Simulation summary

With GGA-PBEsol, we obtain for Ba4Al6O13 [I-43m] an energy of formation of -3.03 eV per atom. Calculations on the (101) surface of Y4CoIr3Al4 [Pm] with RPBE yield an adsorption energy of N by RPBE of -1.13 eV. Calculations on AgHf3Ti6S18 [P-3m1] with r²SCAN yield a net moment of 0.00 μB per atom. With r²SCAN, we obtain for ZrAgKSeS2 [#11] a volume of 24.4 Å³ per atom.